CF2 on GaN(10-10) capped by one F per surface Ga and one H per surface N, coverage 1.01 per nm², reacted: CF3 (with F from the surface, on Ga); RPBE-D3//r2SCAN+rVV10 (remark: not checked against measurements; other products may be lower); energy change on reactive adsorption of the gas-phase molecule (negative if exothermic): -1.15 eV